{"compound": "Ca2GeN2", "space_group": "P42/mbc", "method": "r2SCAN", "mean Bader charge (Ca) [e]": 1.46, "mean Bader charge (Ge) [e]": 0.66, "mean Bader charge (N) [e]": -1.79}
{"compound": "InP", "space_group": "P42/mnm", "method": "r2SCAN+rVV10", "mean Bader charge (In) [e]": 0.98, "mean Bader charge (P) [e]": -0.98}
{"compound": "Fe2O(PO4)", "space_group": "C2/c", "method": "r2SCAN+U", "mean Bader charge (Fe) [e]": 1.77, "mean Bader charge (P) [e]": 3.91, "mean Bader charge (O) [e]": -1.49}
{"compound": "SnP4O12", "space_group": "Pbcn", "method": "r2SCAN", "mean Bader charge (Sn) [e]": 2.78, "mean Bader charge (P) [e]": 3.88, "mean Bader charge (O) [e]": -1.53}
{"compound": "rubidium metaarsenite (RbAsO2)", "space_group": "Pbcm", "method": "r2SCAN", "mean Bader charge (Rb) [e]": 0.86, "mean Bader charge (As) [e]": 1.67, "mean Bader charge (O) [e]": -1.27}
{"compound": "CoTa4S8", "space_group": "P63/mmc", "method": "r2SCAN", "mean Bader charge (Co) [e]": 0.87, "mean Bader charge (Ta) [e]": 1.75, "mean Bader charge (S) [e]": -0.98}
{"compound": "Ca2VWO6", "space_group": "C2/m", "method": "r2SCAN+U", "mean Bader charge (Ca) [e]": 1.62, "mean Bader charge (V) [e]": 1.71, "mean Bader charge (W) [e]": 3.07, "mean Bader charge (O) [e]": -1.33}
{"compound": "Ca3Ag7Ge4", "space_group": "Imm2", "method": "r2SCAN", "mean Bader charge (Ca) [e]": 1.42, "mean Bader charge (Ag) [e]": -0.33, "mean Bader charge (Ge) [e]": -0.49}